Calculated properties

At the r2SCAN level, near-interfacial V_O defect with one N atom added, a-HfO2 on a-SiO2, model #2 (0.3 Å into the a-HfO2 from interface 1) (remark: one site in one model; not checked against measurements) shows an energy released on binding a free N atom, with the defect in charge state +1 both before and after of 5.04 eV, an energy released on binding a free N atom, with the defect in charge state 0 both before and after of 5.62 eV and a binding energy of N relative to a free N atom (positive if bound), Fermi level at the CBM of amorphous HfO2 of 8.29 eV.